Computed values

formula & space group & case & theory & remark & result & observed \\
\hline
monoclinic LiCo$_3$O$_6$ & C2/m, no. 12 & - & PBE & - & largest on-site spin moment 0.536 μ_B & - \\
rhombohedral TiYSc$_2$O$_6$ & R32, no. 155 & - & r2SCAN & - & largest on-site spin moment 0.870 μ_B & - \\
rhombohedral manganese orthotellurate (Mn$_3$TeO$_6$) & R$\bar{3}$, no. 148 & +1% uniaxial strain along [11-20] & PBEsol & - & largest on-site spin moment 4.432 μ_B; energy relative to the unstrained structure 0.404 meV per atom; axial stress under uniaxial loading (tensile positive) 1.178 GPa & - \\
rhombohedral KGdSeTe & R3m, no. 160 & +0.75% biaxial strain in the (0001) plane & PBE & - & largest on-site spin moment 6.762 μ_B; energy relative to the unstrained structure 0.651 meV per atom; average in-plane normal stress (+ tensile, − compressive) 0.476 GPa & - \\
tetragonal vanadium dioxide (VO$_2$) & I4/m, no. 87 & - & HSEsol & - & largest on-site spin moment 0.818 μ_B & - \\
CaNi2O3 & Immm & - & r2SCAN & - & largest on-site spin moment 1.610 μ_B & - \\
orthorhombic TlCoTiF$_7$ & Cmcm, no. 63 & - & PBE+U & - & largest on-site spin moment 2.790 μ_B & - \\
monoclinic ferrous chloride (FeCl$_2$) & C2/m, no. 12 & +3% biaxial strain in the (001) plane & LDA & not the ground state & largest on-site spin moment 3.424 μ_B & unstrained FeCl2 (hexagonal, R-3m): ordered moment 4.4 μB (for Fe, neutron diffraction) \\
Ni3SO6 & R-3 & - & r2SCAN & - & largest on-site spin moment 1.650 μ_B & - \\
K2NiCrF7 & Imma & - & r2SCAN & - & largest on-site spin moment 2.900 μ_B & - \\
CrSe2 & - & sheet & HSE06 & - & largest on-site spin moment 3.051 μ_B & - \\
monoclinic Ni$_2$P$_3$O$_{10}$ & P2$_1$/m, no. 11 & - & PBE+U & - & largest on-site spin moment 1.850 μ_B & - \\